PBE predicts that InAlSe2 (Cm) has a computed electronic band gap of 1.16 eV. LDA gives cubic Na3Hg (Fm-3m, No. 225) (P = 3 GPa) a V/N of 21.5 Å^3/atom.